Simulation summary

- CuIrSr2 in R3m, No. 160: DFT (PBEsol) electronic density of states near the Fermi level (within about 0.2 eV) 0.572 states/eV per atom, average Fermi velocity 2.413 10⁵ m/s
- YGe2TaO8 in I-4m2, +3% uniaxial strain along [001]: DFT (PBEsol) direction-averaged hole mass mh (harmonic mean) 1.147 m_e, E(ε) − E(0) 11.60 meV/atom, uniaxial normal stress (compression negative) 10.33 GPa
- TiYZr6 in P-6m2, No. 187: DFT (PBEsol) ΔEf 0.07 eV per atom
- ordered Nb0.5Ta0.5SSe in C2/m, No. 12: r2SCAN+D3(BJ) mean bond length between the Nb site and its 6 nearest neighbours 2.557 angstrom
- TiReS4 in P-3m1: rev-vdW-DF2 volume 18.4 Å3/atom
- MnP2W in P6_3/mmc, No. 194: HSE03 magnetic moment 0.67 Bohr magnetons per atom
- Br6CrCs2Li in P-3m1, No. 164, spins up-up-down: MS-PBEl largest local magnetic moment (spin contribution) 2.965 μ_B, total energy with respect to the solution started from parallel spins -0.566 meV per Cr atom
- ordered Cs1.5Rb0.5O in P-4m2, No. 115: optB88-vdW ΔEf -1.19 eV per atom